| compound | system | method | remark | result |
|---|---|---|---|---|
| gas-phase reaction Ta(OMe)5 + HF → TaF(OMe)4 + MeOH | - | ωB97M(2)//PBE0-D3(BJ) | not checked against measurements; the reactants first form a complex; a lower saddle may have been missed; the barrier from the reactants' complex may be much higher | activation enthalpy at 298 K (one step, from separated reactants) -35.3 kJ/mol |
| gas-phase reaction Si(OCH3)3(CH2CH2CH3) + Si(OH)3(Si(OH)3) → Si(OCH3)2(Si(OH)3)(CH2CH2CH3) + Si(OH)3(OCH3) | second reactant: a molecular model of an oxygen vacancy, which is an Si-Si bond; surface modeled: silica | PW6B95-D3(BJ)//ωB97X-D3(BJ) | not checked against measurements | activation enthalpy at 298 K (from separated reactants, singlet path) 109.0 kJ/mol |
| gas-phase silyl group transfer between MoCl4 and SiH4 producing Mo(SiH3)Cl3 and HCl | - | PW6B95-D3(BJ)//ωB97X-D3(BJ) | not checked against measurements | activation enthalpy at 298 K (from separated reactants, triplet path) 127.1 kJ/mol |
| the gas-phase reaction Al(dmap)Cl2 → Al(CH3N(CH2)CH3)Cl2 + CH3CHO | dmap: 1-dimethylamino-2-propoxide | PBE0-D3(BJ) | the same calculation in ωB97M-V missed its lab check on main-group barriers; the saddle lies below the separated products | activation enthalpy at 298 K (one step) 257.7 kJ/mol; activation entropy at 298 K and 1 bar (one step) 19 J/(mol K) |
| gas-phase reaction SnH3(SH) → SnH2 + H2S | - | ωB97M(2)//PBE0-D3(BJ) | not checked against measurements | activation enthalpy at 298 K (one step) 194.6 kJ/mol |
| gas-phase reaction AlMe2(NEt2) → AlMe2(NHEt) + C2H4 | - | ωB97M-V//PBE0-D3(BJ) | not checked against measurements | activation enthalpy at 298 K (one step) 289.4 kJ/mol; Gibbs energy of activation at 298 K and 1 bar (one step) 288 kJ/mol; Gibbs energy of activation at 500 K and 1 bar (one step) 287 kJ/mol; Gibbs energy of activation at 700 K and 1 bar (one step) 286 kJ/mol |
| gas-phase reaction Rh(dmap)3 + H2 → RhH(dmap)2 + Hdmap | dmap: 1-dimethylamino-2-propoxo | ωB97M(2)//PBE0-D3(BJ) | not checked against measurements; oxidative addition wasn't searched | activation enthalpy at 298 K (one step, from separated reactants) 80.2 kJ/mol |
| gas-phase reaction MoOF4 + Si(CH3)(OSiH3)3 → MoO(CH3)F3 + SiF(OSiH3)3 | second reactant: a molecular model of a methyl; surface modeled: a low-k organosilicate | ωB97M-V//ωB97X-D3(BJ) (ωB97X-V for some structures) | not checked against measurements; another of the model's groups binds in the highest saddle, which may lie too low | activation enthalpy at 298 K (from separated reactants, singlet path) 146.3 kJ/mol |
| gas-phase protolysis CoCp(CO)2 + CH3OH → Co(CH3O)(CO)2 + CpH | - | ωB97M-V//ωB97X-D3(BJ) | this method missed its lab check on activation energies; the saddle lies below the separated products | activation enthalpy at 298 K (from separated reactants, triplet path) 104.6 kJ/mol |
| the gas-phase abstraction HfCl4 + SiH3 → HfCl3 + SiH3Cl | - | PW6B95-D3(BJ)//ωB97X-D3(BJ) | the same calculation in ωB97M-V missed its lab check on activation energies; the saddle lies below the separated products; strong spin-orbit coupling is left out | activation enthalpy at 298 K (from separated reactants, doublet path) 27.5 kJ/mol |
| gas-phase reaction Al(CH3)3 + cyclo[NHSiH2NHSiH2] → Al(NHSiH2NHSiH2CH3)(CH3)2 | second reactant: a molecular model of a silazane ring of two Si; surface modeled: silicon nitride | CCSD(T)//ωB97X-D3(BJ) | not checked against measurements; a structure keeps a stray imaginary mode | activation enthalpy at 298 K (from separated reactants, singlet path) -27.2 kJ/mol |
| gas-phase reaction TeH(tBu) → Te + isobutane | - | ωB97M-V//PBE0-D3(BJ) | not checked against measurements; the products need a change of spin | activation enthalpy at 298 K (one step) 161.8 kJ/mol; Gibbs energy of activation at 298 K and 1 bar (one step) 162 kJ/mol; Gibbs energy of activation at 500 K and 1 bar (one step) 162 kJ/mol; Gibbs energy of activation at 700 K and 1 bar (one step) 163 kJ/mol |